{"compound": "TaTi5O12", "space_group": "C2/m, #12", "method": "PBEsol+U", "DOS near EF (about ±0.4 eV) [states/eV per atom]": 0.456}
{"compound": "Cu2HfSe3", "space_group": "P21/m", "system": "sheet, 2 layers", "method": "r2SCAN+D3(BJ)-ATM", "valence band maximum below the vacuum level [eV]": 4.95}
{"compound": "CdGa2GeO6", "space_group": "C2/c, #15", "method": "r2SCAN+D3(BJ)", "CBM effective mass [m₀]": 0.30}
{"compound": "NaCu2H2Se2O10", "space_group": "C2/m, #12", "system": "neutral oxygen vacancy (site 1 of 4), 34-atom cell", "method": "revPBE0", "remark": "doubtful: a hybrid seldom loses a moment, so this one has probably kept a false state from its start", "calculated maximum gap around the Fermi energy [eV]": 1.203, "calculated energy separation between the highest filled and lowest empty states [eV]": 1.203, "total magnetic moment per cell [Bohr magnetons]": 0.000, "highest spin magnetic moment among all atomic sites [Bohr magnetons]": 0.501}
{"compound": "V3Mo3Si2", "space_group": "R32, #155", "system": "(10-10)-oriented surface, 7.8 Å film", "method": "HSE06", "calculated energy band gap [eV]": 0.00}
{"compound": "Ti2Sn", "space_group": "I4/mmm, #139", "system": "(001)-oriented surface, 9.0 Å film", "method": "r2SCAN+SOC", "DOS near EF (about ±0.2 eV) [states/eV per atom]": 1.874}
{"compound": "Nb5Mn4Ru", "space_group": "P4/mmm, #123", "system": "(110)-oriented surface, 4.3 Å film", "method": "HSE06", "DOS near EF (about ±0.2 eV) [states/eV per atom]": 0.526, "spin polarization near the Fermi level [%]": -20.32, "highest spin magnetic moment among all atomic sites [Bohr magnetons]": 3.412}
{"compound": "Al5As4Sb", "space_group": "Imm2", "system": "neutral Sb-on-Al antisite (next to 4 As), 30-atom cell", "method": "DD-r2SCANH", "calculated energy separation between the highest filled and lowest empty states [eV]": 0.719}
{"compound": "MgCd4Zn2Te7", "space_group": "Imm2", "system": "Hg substituting for Zn (site 1 of 2), 1 in 4", "method": "HSE06", "calculated maximum gap around the Fermi energy [eV]": 1.599, "calculated energy separation between the highest filled and lowest empty states [eV]": 1.599}
{"compound": "BaSrCa4O6", "space_group": "C2/m", "method": "rigid-ion Morse (force field)", "S-wave velocity of the polycrystalline material [km s⁻¹]": 3.446, "Debye temperature from elastic constants [K]": 461.6}
{"compound": "Ca3Pt2Au", "space_group": "Cmmm, #65", "system": "(100)-oriented surface, 9.8 Å film", "method": "r2SCAN", "surface energy σ [J m-2]": 0.71}
{"compound": "CdZrF6", "space_group": "Fm-3m", "system": "neutral F interstitial, 32-atom cell, from the pure elements", "method": "vdW-DF", "remark": "doubtful: it includes the strain energy of another functional's geometry", "defect formation energy [eV]": 0.69}